First-principles data

r2SCAN+rVV10 with HSE06 band edges predicts that RbLuS2 (0001) grown on CaS (100) has a valence offset (film less substrate) of 2.98 eV and a conduction offset (film less substrate) of 2.82 eV. r2SCAN+rVV10 with HSE06 band edges predicts that P21/c Ba2Bi2O5(100) on P-3m1 HfS2(0001) has a valence offset (film less substrate) of -0.683 eV and a conduction offset (film less substrate) of 0.200 eV. r2SCAN+rVV10 with HSE06 band edges predicts that cubic ZnS (110) grown on Dy2O3 (110) (remark: 4f levels left out) has a valence offset (film less substrate) of 1.70 eV and a conduction offset (film less substrate) of -0.388 eV. r2SCAN+rVV10 with HSE06 band edges predicts that tetragonal ZrO2 (100) grown on SiC (110) [F-43m] has a valence offset (film less substrate) of -3.39 eV and a conduction offset (film less substrate) of 0.0826 eV. When the interface of SiC with ZrO2 is measured, the conduction band offset is 1.6 eV (ZrO2's edge is the higher, film, SiC is 4H polytype). r2SCAN+rVV10 with HSE06 band edges gives PbClF (001) grown on Ge (100) a valence offset (film less substrate) of -2.83 eV and a conduction offset (film less substrate) of 0.787 eV. r2SCAN+rVV10 with HSE06 band edges gives BAs (110) grown on CaF2 (110), coincidence cell 3 a valence offset (film less substrate) of 5.73 eV and a conduction offset (film less substrate) of -2.01 eV. r2SCAN+rVV10 with HSE06 band edges predicts that RuP2 (010) grown on YPO4 (110) has a valence offset (film less substrate) of 2.78 eV and a conduction offset (film less substrate) of -4.05 eV. r2SCAN+rVV10 with HSE06 band edges predicts that LaRhO3 (001) grown on BaSnO3 (110) has a valence offset (film less substrate) of 1.85 eV and a conduction offset (film less substrate) of 1.41 eV. r2SCAN+rVV10 with HSE06 band edges gives CaAl4O7 (110) grown on KPrO2 (10-14) (remark: 4f levels left out) a valence offset (film less substrate) of -0.828 eV and a conduction offset (film less substrate) of 0.0278 eV. r2SCAN+rVV10 with HSE06 band edges gives Na4OI2 (001) grown on hexagonal MoS2 (0001) a valence offset (film less substrate) of 0.181 eV and a conduction offset (film less substrate) of 2.46 eV. r2SCAN+rVV10 with HSE06 band edges gives I-42d SiO2(001) on F-43m BAs(110) a valence offset (film less substrate) of -4.44 eV and a conduction offset (film less substrate) of 1.63 eV. r2SCAN+rVV10 with HSE06 band edges predicts that GaSe (0001) [P6_3/mmc] grown on CdF2 (111) has a valence offset (film less substrate) of 3.29 eV and a conduction offset (film less substrate) of -0.140 eV. r2SCAN+rVV10 with HSE06 band edges predicts that C2/m Lu2Si2O7(010) on R-3 ZnPdF6(12-32) has a valence offset (film less substrate) of 2.43 eV and a conduction offset (film less substrate) of 5.25 eV. r2SCAN+rVV10 with HSE06 band edges predicts that Cmce KO(110) on Pnma PrScO3(001) (remark: 4f levels left out) has a valence offset (film less substrate) of 0.453 eV and a conduction offset (film less substrate) of -1.37 eV. r2SCAN+rVV10 with HSE06 band edges gives As2Te3 (001) grown on MoO3 (100) a valence offset (film less substrate) of 2.75 eV and a conduction offset (film less substrate) of 0.211 eV. r2SCAN+rVV10 with HSE06 band edges predicts that Pm-3m BaZrO3(100) on Cmce Ba5Sb4(100) has a valence offset (film less substrate) of -3.59 eV and a conduction offset (film less substrate) of 0.379 eV.